{"formula": "Cu4HfTe4 (copper hafnium telluride)", "sg": "I-42m, tetragonal", "xc": "BEEF-vdW", "E_f [eV atom⁻¹]": -0.3}
{"formula": "Cd2Br3Cl3", "sg": "C2, monoclinic", "xc": "GGA-PBEsol", "conduction-band effective mass [m_0]": 1.09}